Calculated properties

Calculations on K2InCoF6 (Fm-3m) with PW91 yield a total magnetic moment per atom of 0.22 μ_B/atom.
With PBE+D3, we obtain for Cs$_2$SrZnBr$_6$ (I4/m) (remark: doubtful) a hole effective mass (harmonic mean over directions) of 1.562 m0.